Simulation summary

PET-OMat-S (machine-learned potential) gives a (100) slab of iron(II) tantalate (FeTa2O6) [P42/mnm] (9.6 Å thin film) a surface energy of 0.94 J/m².

PBE gives Cl_S in Li5CuO2S [P4/mmm] (1 out of 4) (remark: doubtful: the moment doesn't fit the electron count, so bands are partly filled on this k-mesh) a net spin moment of the cell of 0.703 μB and a largest spin moment on one atom of 0.014 μB.

SevenNet-l3i5 (machine-learned potential) gives a (11-20) slab of ordered Cd0.5Zn0.5Se0.5Te0.5 [R3m] (4.4 Å thin film) a surface energy of 0.19 J/m².

PBE predicts that V_Mg[0] (next to 3 Ge and 9 Mg) in Mg5Ge [R32] (cell size N_atoms = 24) has a density of states within about 0.4 eV of the Fermi level of 0.429 states/eV per atom.

PBE+D3(BJ) gives an ultrathin sheet of Ga3SeS2 [C2/m] (2L) an ionization potential of 5.76 eV.

r2SCAN predicts that V_Al[0] (site 2 of 5) in ordered W0.5Mo0.5Al5 [P312] (cell size N_atoms = 36) (remark: doubtful: the average over energy may be far from the value at the Fermi level itself, and can even change the other way) has a density of states within about 0.4 eV of the Fermi level of 0.249 states/eV per atom.

SevenNet-0+D3(BJ) (machine-learned potential) predicts that a (010) slab of aluminum tantalate (AlTaO4) [Pbcn] (16.9 Å thin film) has a surface energy of 1.54 J/m².

PBEsol gives Se_i[0] in trigonal selenium [P3221] (cell size N_atoms = 27) a largest shift of a host atom of 1.062 Å.

PBE gives V_Sn[0] (site 6 of 6) in Sn6Ge3Si5 [P1] (cell size N_atoms = 28) a density of states within about 0.4 eV of the Fermi level of 0.280 states/eV per atom.

LDA gives a (100) slab of NbMoAs2 [Imm2] (5.0 Å thin film) a work function of 4.72 eV.

LDA gives a (0001) slab of α-zirconium (10.2 Å thin film) a density of states within about 0.2 eV of the Fermi level of 1.551 states/eV per atom.

SevenNet-l3i5 (machine-learned potential) gives a (110) slab of thortveitite-type indium disilicate (15.6 Å thin film) a surface energy of 0.79 J/m².

LDA gives the (11-20) surface of Co2PBr [P-6m2] (9.6 Å film) a density of states within about 0.2 eV of the Fermi level of 0.822 states/eV per atom.

BLYP predicts that a (10-10) slab of RuNi2Si6 [P-3m1] (13.3 Å thin film) (remark: doubtful: it includes the strain energy of another functional's geometry) has a surface energy of 0.74 J/m².

PBE gives ordered Sn0.25Si0.75O2 [P2/m] a mean distance from Si to its 6 nearest neighbours of 1.823 Å.

LDA gives cubic SrZrO3 [Pm-3m] a highest zone-centre vibration of the computed cell of 875.8 cm⁻¹.

TPSS gives v_V[0] (site 3 of 3) in TaVN2 [P3] (36-atom host supercell, chemical potentials taken from the elemental phases) (remark: doubtful: it includes the strain energy of another functional's geometry) a defect formation energy of 4.15 eV.

PBE gives V_Nb[0] in BaTaNb2O6 [Amm2] (30-atom host supercell, chemical potentials taken from the elemental phases) (remark: doubtful: it includes the strain energy of another functional's geometry) a defect formation energy of -0.32 eV.

PBE+D3(BJ) gives Cr substituting for W in WMoS2Se2 [P3m1] (1 in 4) (remark: doubtful) a substitution energy of 0.46 eV.

LDA gives ordered BiSbTe0.5Se2.5 [Pm] (remark: doubtful: it includes the strain energy of another functional's geometry) an energy of mixing from BiSbTe3 and BiSbSe3 in the R3m structure of -6.306 meV/atom.

PBE predicts that Te_Br in a sheet of titanium tribromide (TiBr3) (4.17% Te-doped) (remark: doubtful) has a density of states within about 0.4 eV of the Fermi level of 0.610 states/eV per atom and a spin polarisation near the Fermi level of 93.37 %.

PBE0@PBE gives a (100) slab of AlNO4 [I-4] (9.2 Å thin film) an ionization potential of 9.18 eV.

WC predicts that a (110) slab of aluminum nitride (AlN) [F-43m] (7.8 Å thin film) has an electron affinity of 3.19 eV. Experiment gives AlN (P63mc) an electron affinity of 1.9 eV.

PBEsol predicts that AuCu2Sn [Ama2] has an energy of formation of -0.04 eV per atom.